DFT results

Compound & System & Functional & Remark & Result \\
\hline
C2H2 adsorbed on Ir(100) & - & r²SCAN+rVV10//rev-vdW-DF2 & the same calculation in rev-vdW-DF2 missed its lab check & chemisorption or physisorption energy (negative if bound) -4.03 eV; ΔE$_f$ [CH$_4$(g)/H$_2$(g) reference] 0.88 eV \\
Zr(NEtMe)4 adsorbed on hydroxylated bixbyite Y2O3(111), with 3.1 bridging OH per nm² & molecular adsorption, coverage 0.52 nm⁻² & r²SCAN+rVV10 & not checked against measurements & E$_{slab}$+ads − E$_{slab}$ − E$_{ads}$,free -2.27 eV \\
CH$_3$I adsorbed on Al-terminated D023-ZrAl$_3$(110) & - & rev-vdW-DF2 & this method missed its lab check & chemisorption or physisorption energy (negative if bound) -0.51 eV; energy of formation from CH$_4$(g), HI(g) and H$_2$(g) 0.15 eV \\
TaCl$_5$ on a GaN(0001) slab with NH$_2$ on three out of four top Ga atoms and NH$_3$ on the others & molecular adsorption, coverage 0.95 nm⁻² & RPBE-D3//r²SCAN+rVV10 & not checked against measurements; the slab has an unscreened polarization field & E$_{slab}$+ads − E$_{slab}$ − E$_{ads}$,free -0.67 eV \\
SiMe3Cl adsorbed on 4H-SiC(000-1), with one H on each top C atom & coverage 1.02 per nm², intact & r²SCAN+rVV10 & not checked against measurements & E$_{slab}$+ads − E$_{slab}$ − E$_{ads}$,free -0.35 eV \\
Ru(tmm)(CO)3 adsorbed on Al-terminated RuAl(100) precovered with 16.1 H per nm² & 1.61 nm² cell, tmm: trimethylenemethane & r²SCAN+rVV10//rev-vdW-DF2 & the same calculation in rev-vdW-DF2 missed its lab check on clean surfaces & chemisorption or physisorption energy (negative if bound) -2.86 eV; change in adsorption energy relative to the clean surface (positive = weaker binding) -1.33 eV \\
HBr adsorbed on AlN(0001), with three F for every four top Al atoms & coverage 1.00 per nm², intact & rev-vdW-DF2//r²SCAN+rVV10 & not checked against measurements; the slab has an unscreened polarization field; at best metastable, as a reacted form is lower in r2SCAN+rVV10; a bond of the surface opens & E$_{slab}$+ads − E$_{slab}$ − E$_{ads}$,free -0.91 eV \\
MoO$_2$Cl$_2$ on the Si-terminated tetragonal MoSi$_2$(112) surface at an initial H coverage of 7.3 atoms/nm² & supercell area of 1.24 nm² & rev-vdW-DF2 & this method missed its lab check on clean surfaces; the surface itself rearranges; the layer rearranges into a higher form than its reference, and a lower one may exist; an adsorbed state may be short-lived; it may split as it lands & chemisorption or physisorption energy (negative if bound) -2.93 eV; change in adsorption energy relative to the clean surface (positive = weaker binding) 0.03 eV \\
octafluorocyclobutane adsorbed on bare Ni(111) & coverage 1.20 per nm², intact & vdW-DF2 & the same calculation in r2SCAN+rVV10 missed its lab check & E$_{slab}$+ads − E$_{slab}$ − E$_{ads}$,free -0.32 eV \\
Co(acac)2 adsorbed on Si-terminated CoSi2(111) precovered with 8.1 H per nm² & 1.49 nm² cell, acac: acetylacetonate & optB88-vdW//rev-vdW-DF2 & the same calculation in rev-vdW-DF2 missed its lab check on clean surfaces; the layer has a lower arrangement that the search missed & chemisorption or physisorption energy (negative if bound) -2.26 eV \\
hexafluorobutadiene adsorbed on bare MgO(100) & molecular adsorption, coverage 0.71 nm⁻² & ωB97M-V//r²SCAN+rVV10 & not checked against measurements; at best metastable, as a reacted form is lower in r2SCAN+rVV10 & E$_{slab}$+ads − E$_{slab}$ − E$_{ads}$,free -1.14 eV \\
W(NtBu)2(NMe2)2 adsorbed on bare β-Si3N4(0001) & coverage 0.67 per nm², intact & r²SCAN+rVV10 & not checked against measurements; partly dissociated, with a bond stretched by over 18%; the surface is metastable, as it has a lower form & E$_{slab}$+ads − E$_{slab}$ − E$_{ads}$,free -5.75 eV \\
Si(OEt)4 adsorbed on bare Cu2O(111) & coverage 0.81 per nm², intact & RPBE-D3//r²SCAN+rVV10 & not checked against measurements & E$_{slab}$+ads − E$_{slab}$ − E$_{ads}$,free -2.23 eV \\
acetylacetone (enol) adsorbed on bare diamond(100), with symmetric dimers (2×1) & coverage 0.99 per nm², intact & ωB97M-V//r²SCAN+rVV10 & the same calculation in r2SCAN+rVV10 missed its lab check; at best metastable, as a reacted form is lower in r2SCAN+rVV10 & E$_{slab}$+ads − E$_{slab}$ − E$_{ads}$,free -5.75 eV \\
SiH2I2 adsorbed on Si-terminated TaSi2(10-12) precovered with 6.5 I per nm² & 1.53 nm² cell & rev-vdW-DF2 & this method missed its lab check on clean surfaces; the surface itself rearranges; an adsorbed state may be short-lived; it may split as it lands; the search may have missed a lower arrangement of the layer & chemisorption or physisorption energy (negative if bound) -0.49 eV \\
MoF$_6$ on the pristine bixbyite In$_2$O$_3$ (111) surface & molecular adsorption, coverage 0.56 nm⁻² & rev-vdW-DF2//r²SCAN+rVV10 & not checked against measurements; partly dissociated, with a bond stretched by over 18%; at best metastable, as a reacted form is lower in r2SCAN+rVV10; a bond of the surface opens & E$_{slab}$+ads − E$_{slab}$ − E$_{ads}$,free -1.43 eV \\
SiCl4 adsorbed on Si-terminated NiSi2(111) precovered with 3.5 CH3 per nm² & 1.15 nm² cell & rev-vdW-DF2 & this method missed its lab check on clean surfaces & chemisorption or physisorption energy (negative if bound) -0.44 eV; change in adsorption energy relative to the clean surface (positive = weaker binding) -0.03 eV \\
AlMe2(OiPr) adsorbed on bare Al(111) & molecular adsorption, coverage 0.91 nm⁻² & rev-vdW-DF2 & the same calculation in r2SCAN+rVV10 missed its lab check; counts from the monomer, though the vapour can be largely dimers & E$_{slab}$+ads − E$_{slab}$ − E$_{ads}$,free -1.54 eV \\
Al(CH$_2$CHCH$_2$)(CH$_3$)$_2$* on Al-terminated NiAl(100) & - & optB88-vdW//rev-vdW-DF2 & the same calculation in rev-vdW-DF2 missed its lab check & chemisorption or physisorption energy (negative if bound) -2.75 eV; formation energy with Al(s), CH$_4$(g) and H$_2$(g) as reference states 1.65 eV \\
Al(C$_2$H$_5$)$_2$F* on Al-terminated Ni$_2$Al$_3$(10-11) & - & RPBE//rev-vdW-DF2 & the same calculation in rev-vdW-DF2 missed its lab check & chemisorption or physisorption energy (negative if bound) -1.03 eV; energy of formation from Al(s), CH$_4$(g), HF(g) and H$_2$(g) 0.91 eV \\
Cl* on Al/Rh-terminated RhAl(110) with 6.9 Al(CH$_3$)* per nm² & supercell area of 1.01 nm² & optB88-vdW//rev-vdW-DF2 & the same calculation in rev-vdW-DF2 missed its lab check on clean surfaces; the layer rearranges into a higher form than its reference, and a lower one may exist & chemisorption or physisorption energy (negative if bound) -2.82 eV; change in adsorption energy relative to the clean surface (positive = weaker binding) 0.68 eV \\
N2H4 adsorbed on fluorinated monoclinic ZrO2(-111), with 18.0 F per nm² & coverage 0.75 per nm², intact & RPBE-D3//r²SCAN+rVV10 & not checked against measurements; the surface is metastable, as it has a lower form; a bond of the surface opens & E$_{slab}$+ads − E$_{slab}$ − E$_{ads}$,free -1.23 eV \\
atomic Cl adsorbed on Ru/Si-terminated CsCl-type RuSi(110) precovered with 3.1 Cl per nm² & supercell area of 0.97 nm² & r²SCAN+rVV10//rev-vdW-DF2 & the same calculation in rev-vdW-DF2 missed its lab check on clean surfaces & chemisorption or physisorption energy (negative if bound) -3.31 eV; change in adsorption energy relative to the clean surface (positive = weaker binding) -0.24 eV \\
Co(acac)3 adsorbed on Co/Si-terminated CoSi(100) precovered with 20.5 Co per nm² & 1.56 nm² cell, acac: acetylacetonate & RPBE//rev-vdW-DF2 & the same calculation in rev-vdW-DF2 missed its lab check on clean surfaces; may include the slab's own magnetism & chemisorption or physisorption energy (negative if bound) 1.33 eV; change in adsorption energy relative to the clean surface (positive = weaker binding) 0.54 eV \\
Mo(CH2CHCH2)Cp(CO)2 adsorbed on Mo(110) precovered with 9.1 NH per nm² & supercell area of 1.75 nm² & RPBE//rev-vdW-DF2 & the same calculation in rev-vdW-DF2 missed its lab check on clean surfaces; the layer has a lower arrangement that the search missed & chemisorption or physisorption energy (negative if bound) 0.55 eV \\
Zr(CH3)2Cp2 adsorbed on Si-terminated ZrSi2(021) (axes c < a < b) & - & rev-vdW-DF2 & this method missed its lab check & chemisorption or physisorption energy (negative if bound) -1.24 eV; formation energy with Zr(s), CH$_4$(g) and H$_2$(g) as reference states 9.65 eV \\
SiH3CH3 adsorbed on Si-terminated Mo5Si3(110) & - & r²SCAN+rVV10//rev-vdW-DF2 & the same calculation in rev-vdW-DF2 missed its lab check; some starts fell apart, so it may be short-lived & chemisorption or physisorption energy (negative if bound) -1.38 eV; energy of formation from CH$_4$(g), SiH$_4$(g) and H$_2$(g) -1.12 eV \\
Al(CH3)2Cl adsorbed on Al-terminated γ-TiAl(110) precovered with 4.4 N(CH3)2 per nm² & supercell area of 1.37 nm² & optB88-vdW//rev-vdW-DF2 & the same calculation in rev-vdW-DF2 missed its lab check on clean surfaces & chemisorption or physisorption energy (negative if bound) -0.65 eV \\
MoCl$_5$ adsorbed on Si(110)-(1×1)-H with monolayer H termination of the top Si atoms & molecular adsorption, coverage 0.80 nm⁻² & r²SCAN+rVV10 & not checked against measurements; the gap nearly closes, so it's sensitive to the cell and method & E$_{slab}$+ads − E$_{slab}$ − E$_{ads}$,free -0.55 eV \\
Rh(EtCp)(chd) adsorbed on Rh(111) precovered with 7.6 CO per nm² & 1.57 nm² cell, chd: 1,3-cyclohexadiene & optB88-vdW//rev-vdW-DF2 & the same calculation in rev-vdW-DF2 missed its lab check on clean surfaces & chemisorption or physisorption energy (negative if bound) -2.21 eV; change in adsorption energy relative to the clean surface (positive = weaker binding) -0.70 eV \\
SiMe4 adsorbed on hydroxylated β-Ga2O3(010), with 5.8 terminal OH and 5.8 bridging OH per nm² & molecular adsorption, coverage 0.73 nm⁻² & r²SCAN+rVV10 & not checked against measurements & E$_{slab}$+ads − E$_{slab}$ − E$_{ads}$,free -0.52 eV \\
HCOOH on Ru(0001) with 1.9 chd nm⁻² preadsorbed & 1.59 nm² cell, chd: 1,3-cyclohexadiene & RPBE//rev-vdW-DF2 & the same calculation in rev-vdW-DF2 missed its lab check on clean surfaces & chemisorption or physisorption energy (negative if bound) 0.08 eV \\